When ScPdAl₃ (space group Pnma, No. 62) is calculated with r²SCAN, the computed band gap is 0.00 eV.

When Cs3NaSi4 (space group Cmcm) is calculated with r²SCAN, the electron density of states mass is 0.46 m_e, the effective density of conduction states at 300 K is 7.7e+18 per cm³, the distance to the next conduction band is 0.55 eV, the hole mass is 2.9 m_e, the hole density of states mass is 7.4 m_e and the effective density of valence states at 300 K is 5e+20 per cm³.